Calculated properties

Task: estimate the PBEsol result for Zn$_{6}$TeS$_{2}$Se$_{3}$ in #5.
Answer: volume 22 Å³/atom

Task: estimate the vdW-DF result for rock-salt ZrN.
Answer: density of states within about 0.2 eV of the Fermi level 0.352 states/eV per atom and mean Fermi velocity 9.792 10⁵ m/s